Simulation summary

Compound	Symmetry	Theory	Remark	ΔH_f [eV atom⁻¹]
tetragonal YPt₃P	P4mm	DFT (r2SCAN)	-	-1.12
tetragonal In₅GaAs₆	P4̄m2	DFT (LDA)	-	-0.22
tetragonal LaHfNi	P4/nmm	PET-OMat-S (machine-learned potential)	-	-0.33
cubic Sc₄As₃N	Pm3̄m	DFT (LDA)	doubtful: it includes the strain energy of another functional's geometry	-1.30
Li3SbSe3S	Cm	DFT (r2SCAN)	-	-0.93
Cd4GeS5	I4/mmm	PET-MAD-S 1.6 (machine-learned potential)	-	-0.64
tetragonal Ru₂NiAl₃	P4/mmm	DFT (r2SCAN)	-	-0.74
tetragonal Y₂S	P4/nmm	LAK	-	-1.48